Simulation summary

| compound | space group | functional | result |
|---|---|---|---|
| lithium yttrium magnesium phosphide (Li4YMgP3) | R3m, #160 | r2SCAN+rVV10 | G 51 GPa; elastic modulus (E) 119 GPa |
| ordered Zn6Ga0.5Al1.5Sb4Te5 | P21212, #18 | r2SCAN+rVV10 | compression modulus 51 GPa |